Calculated properties

H-terminated Ge(100)-(2×1) (one H per dimer atom), etch step F2(g) → F (on a further Ge) + F (on the site's own Ge), with none of the surface's bonds parted, though Ge-Ge is stretched to 3.0 Å (the first reaction of F2 near the Ge-Ge back bond of (*Ge)2(*GeH)GeH), 1.28 nm² cell
functional: HSE06-D3(BJ)//r2SCAN+rVV10
remark: its electronic state is in doubt; its k-points omit Γ, so the gap may be too wide
calculated thin-slab energy gap with the products still on the surface, taking surface states into account: 0.32 eV